We ran MS0 on a neutral silicon monovacancy (site 6 of 7) in ordered Sn0.1Ge0.2Si0.7 (space group P1) (30-atom cell, from the pure elements) (remark: doubtful: it includes the strain energy of another functional's geometry) and found that its formation energy E_f is 2.68 eV.
When neutral antisite cadmium on the zinc sublattice (site 4 of 4) in ordered Mg0.375Cd0.125Zn0.5S (space group P3m1) (64-atom cell, from the pure elements) is calculated with PBEsol, the formation energy E_f is 0.37 eV.